r2SCAN + SOC run on RuBi4I2 in I4/m (remark: The undoped crystal's own electrons and holes change the coefficient by 10 μV/K or more up to 10¹⁹ per cm³ at 600 K and up to 10²⁰ at 900 K, and the second set's often at heavier doping and lower temperature too. Those values, of which some even have their sign reversed, hang on the gap, and on giving electrons and holes the same relaxation time. r2SCAN usually makes a gap too narrow. HSE06 gives these bands a gap of 0.83 eV) finished: undoped carriers of each sign (300 K) = 9e+14 per cm³
HSE06 + SOC run on monoclinic nickel diphosphide finished: undoped carriers of each sign (600 K) = 1.4e+15 per cm³, undoped carriers of each sign (900 K) = 1.1e+17 per cm³
r2SCAN + SOC run on Ag4Bi2O5 in Pnna finished: undoped carriers of each sign (900 K) = 4.2e+15 per cm³
HSE06 + SOC run on BaSrPdO3 in C2/m finished: undoped carriers of each sign (900 K) = 1.7e+15 per cm³
HSE06 + SOC run on AgCu2SbSe4 in I-42m finished: undoped carriers of each sign (300 K) = 1.2e+16 per cm³, undoped carriers of each sign (600 K) = 6.8e+17 per cm³, undoped carriers of each sign (900 K) = 5.1e+18 per cm³
HSE06 + SOC run on Ba2Mg2Sb3 in C2/m finished: undoped carriers of each sign (300 K) = 6.4e+13 per cm³
HSE06 + SOC run on ThGa2 in P6/mmm finished: undoped carriers of each sign (300 K) = 4.4e+20 per cm³, undoped carriers of each sign (600 K) = 4.8e+20 per cm³, undoped carriers of each sign (900 K) = 5.4e+20 per cm³
HSE06 + SOC run on lanthanum diselenide in P21/c finished: undoped carriers of each sign (300 K) = 5.1e+13 per cm³
HSE06 + SOC run on α-cadmium diphosphide finished: undoped carriers of each sign (900 K) = 3.7e+14 per cm³
HSE06 + SOC run on Ag3AsSe4 in I-42m finished: undoped carriers of each sign (300 K) = 8.1e+13 per cm³, undoped carriers of each sign (600 K) = 6.9e+16 per cm³
r2SCAN + SOC run on BaTeS3 in Pnma finished: undoped carriers of each sign (900 K) = 8.2e+14 per cm³
r2SCAN + SOC run on In5S5Br in Pmn21 finished: undoped carriers of each sign (600 K) = 2e+14 per cm³
HSE06 + SOC run on SrWON2 in P1 finished: undoped carriers of each sign (600 K) = 1.8e+14 per cm³
r2SCAN + SOC run on indium gallium zinc oxide in R3m finished: undoped carriers of each sign (900 K) = 1.6e+15 per cm³
r2SCAN + SOC run on TlLuTe2 in R-3m (remark: The undoped crystal's own electrons and holes change the coefficient by 10 μV/K or more up to 10¹⁸ per cm³ at 900 K, and the second set's often at heavier doping and lower temperature too. Those values hang on the gap, and on giving electrons and holes the same relaxation time. r2SCAN usually makes a gap too narrow. HSE06 gives these bands a gap of 0.79 eV) finished: undoped carriers of each sign (300 K) = 8.1e+13 per cm³
r2SCAN + SOC run on perovskite barium zirconium sulfide (remark: The undoped crystal's own electrons and holes change the coefficient by 10 μV/K or more up to 10¹⁸ per cm³ at 900 K, and the second set's often at heavier doping and lower temperature too. Those values hang on the gap, and on giving electrons and holes the same relaxation time. r2SCAN usually makes a gap too narrow. HSE06 gives these bands a gap of 1.75 eV) finished: undoped carriers of each sign (600 K) = 4.7e+14 per cm³
HSE06 + SOC run on VFeRuAl in F-43m finished: undoped carriers of each sign (300 K) = 1.7e+13 per cm³
r2SCAN + SOC run on SrVAsO6 in P-31c (remark: The holes are so heavy that they may hop rather than move in bands, which the calculation assumes) finished: undoped carriers of each sign (900 K) = 4.6e+15 per cm³
r2SCAN + SOC run on CdZn3O4 in P3m1 (remark: The undoped crystal's own electrons and holes change the coefficient by 10 μV/K or more up to 10¹⁸ per cm³ at 600 K and up to 10¹⁹ at 900 K, and the second set's often at heavier doping and lower temperature too. Those values, of which some even have their sign reversed, hang on the gap, and on giving electrons and holes the same relaxation time. r2SCAN usually makes a gap too narrow. HSE06 gives these bands a gap of 1.70 eV) finished: undoped carriers of each sign (300 K) = 2.1e+14 per cm³
HSE06 + SOC run on ZnGeAs2 in P-4m2 finished: undoped carriers of each sign (300 K) = 4.8e+17 per cm³, undoped carriers of each sign (600 K) = 4.5e+18 per cm³, undoped carriers of each sign (900 K) = 1.3e+19 per cm³
HSE06 + SOC run on YAgSe2 in P212121 finished: undoped carriers of each sign (900 K) = 2.5e+14 per cm³
HSE06 + SOC run on BiGaS3 in Ama2 finished: undoped carriers of each sign (900 K) = 8.1e+14 per cm³
r2SCAN + SOC run on Sr5Bi2OS in P4/mmm (remark: The undoped crystal's own electrons and holes change the coefficient by 10 μV/K or more up to 10¹⁸ per cm³ at 900 K, and the second set's often at heavier doping and lower temperature too. Those values hang on the gap, and on giving electrons and holes the same relaxation time. r2SCAN usually makes a gap too narrow. HSE06 gives these bands a gap of 0.90 eV) finished: undoped carriers of each sign (300 K) = 4.1e+12 per cm³
r2SCAN + SOC run on Sr6P3N in R-3 (remark: The undoped crystal's own electrons and holes change the coefficient by 10 μV/K or more up to 10¹⁸ per cm³ at 900 K, and the second set's often at heavier doping and lower temperature too. Those values hang on the gap, and on giving electrons and holes the same relaxation time. r2SCAN usually makes a gap too narrow; The holes are so heavy that they may hop rather than move in bands, which the calculation assumes) finished: undoped carriers of each sign (600 K) = 1.3e+15 per cm³